Simulation summary

Crystal & Symmetry & Theory & Remark & Mixing enthalpy with respect to P21 Cs2HgCl4 and P21 Cs2ZnCl4 [meV per atom] \\
\hline
Cl8 Cs4 Hg1 Zn1 & Pm, monoclinic & vdW-DF-cx & doubtful: it includes the strain energy of another functional's geometry & 0.182 \\